DFT results

At the r²SCAN+rVV10 level, a lone Ru adatom on the Au-alloyed Cu(100) surface, with Au in 25% of top-layer sites (remark: this method missed its lab check on metal adatoms; the adatom is metastable, as it's lower once it enters or rearranges the surface; the added element's arrangement is assumed) shows an atomic adsorption energy with respect to the isolated atom (negative means binding) of -3.669 eV.
According to RPBE, one Mo atom adsorbed on Ru(0001) containing 25 at.% Mo in the topmost layer (remark: the same calculation in r2SCAN+rVV10 missed its lab check on metal adatoms; the added element's arrangement is assumed) has an atomic adsorption energy with respect to the isolated atom (negative means binding) of -4.928 eV.
At the RPBE level, a single W adatom on W(110) with Mg in a quarter of its top layer (remark: the same calculation in r2SCAN+rVV10 missed its lab check on metal adatoms; the added element's arrangement is assumed) shows an atomic adsorption energy with respect to the isolated atom (negative means binding) of -6.659 eV.
At the RPBE level, a lone Mo adatom on an Ir-doped Mo(110) surface (1/4 of top-layer sites substituted) (remark: the same calculation in r2SCAN+rVV10 missed its lab check on metal adatoms; the added element's arrangement is assumed) shows an atomic adsorption energy with respect to the isolated atom (negative means binding) of -4.901 eV.